First-principles data

Compound	Space group	Case	observed	Method	Remark	Result
Al3AgLa(100) slab	I4mm	slab thickness = 8.7 Å	-	LDA	-	density of electronic states g(E) within roughly 0.2 eV on either side of the Fermi level 0.636 states/eV per atom
Zr2CAl MAX phase	P63/mmc	(10-10) surface, 14.2 Å film	-	PET-OMAD-S (machine-learned potential)	-	γ_surf 2.19 J m⁻²
GaAl2BAs4	P-42m	-	-	GFN1-xTB (tight binding)	-	isotropic aggregate VP 5.240 km/s; vt (polycrystal) 2.776 km/s; Debye temperature from elastic constants 341.3 K
PdMnTe2(10-10) slab	P-3m1	slab thickness = 3.6 Å	-	LDA	-	density of electronic states g(E) within roughly 0.2 eV on either side of the Fermi level 0.656 states/eV per atom; near-EF spin polarization -22.76 %; maximum spin magnetic moment on a single atom 3.943 μB
NbW2	Fmmm	(100) surface, 6.4 Å film	-	r2SCAN	-	theoretical band gap 0.00 eV
Li2Ga2Se3S	Cm	(010) surface, 3.9 Å film	-	SevenNet-l3i5 (machine-learned potential)	-	γ_surf 0.14 J m⁻²
Li2CoTiO4	C2/m	-	-	HSE06	-	theoretical band gap 2.50 eV
Cu2GeTe3(100) slab	Imm2	slab thickness = 6.4 Å	-	r2SCAN	-	vacuum work function 5.21 eV
3R-MoSSe	R3m	sheet, 3 layers	-	r²SCAN+rVV10	doubtful	EA 5.51 eV
beta-La	-	point defect Y_La, sublattice concentration 1/27	-	r2SCAN	doubtful: the cells may differ in a second way, such as a distortion that only some of them made, so their differences needn't come from the stated change	substitutional energy -0.12 eV
La2PtAlSi2	Imm2	(100) surface, 8.5 Å film	-	PBE	-	mean nearest-neighbour (NN) spacing 2.672 Å; extent of the slab's atomic coordinates along the surface normal 6.873 Å; closest atom–atom distance 2.398 Å
β-Ge3N4	P63/m	(0001) surface, 7.7 Å film	-	r2SCAN	doubtful: it includes the strain energy of another functional's geometry	γ_surf 2.28 J m⁻²
Mo2W2Te5SSe2	Cm	point defect F_i^{0}, 24-atom supercell, referenced to the pure elements	-	PET-MAD-S 1.6 (machine-learned potential)	doubtful: it includes the strain energy of another functional's geometry	defect formation enthalpy ΔHf -1.70 eV
α-PbO2-type GeO2(010) slab	-	slab thickness = 5.4 Å	-	PBE0@PBE	-	EA 5.57 eV
TaTiGe2Si2(110) slab	F222	slab thickness = 6.3 Å	-	PBEsol	-	density of electronic states g(E) within roughly 0.2 eV on either side of the Fermi level 0.534 states/eV per atom
AlGa2InS6	Cm	two-dimensional (2D) nanosheet, 2 layers thick	-	vdW-DF2	doubtful	ionization potential (IP) 6.36 eV
Pb4AuRh(100) slab	I422	slab thickness = 14.2 Å	-	LDA	-	vacuum work function 3.87 eV
MgZnTi2O6	R3	-	-	r2SCAN	-	density 4.541 g cm⁻³; mean nearest-neighbour (NN) spacing 1.907 Å; unit cell dimension a 5.066 Å; unit-cell edge length c 13.89 Å; mean Zn–neighbor distance (6 nearest neighbors) 2.131 Å; mean Mg–neighbor distance (6 nearest neighbors) 2.094 Å
β-In2CdSe4	I-4	-	-	MACE-MPA-0+D3(BJ) (machine-learned potential)	-	average volume per atom 28.7 Å³/atom
Ga3Al2P5(100) slab	I-4m2	slab thickness = 5.8 Å	-	PBE	-	theoretical band gap 0.51 eV
HfSi2N4	I-42d	-	-	PBEsol	-	average volume per atom 10.4 Å³/atom
1T-HfSe2	P-3m1	sheet, 4 layers	bulk HfSe2 (P-3m1): band gap = 1.1 eV	r²SCAN+rVV10	-	theoretical band gap 0.66 eV
Ru2GeSi	P4/mmm	point defect As_Si, 12.5% As doping	-	r2SCAN	-	unit cell dimension a 2.969 Å; unit-cell edge length c 5.967 Å; avg. dopant–NN distance (8 neighbors) 2.572 Å; ΔV/V (per-atom volumes) 0.930 %
Ga3InSe4	-	point defect Hg_In in a sheet, sublattice concentration 1/4	-	HSE06	-	theoretical largest energy gap near the Fermi level 1.587 eV; theoretical E_LUMO − E_HOMO 0.595 eV; net spin magnetisation per cell 1 μB; maximum spin magnetic moment on a single atom 0.112 μB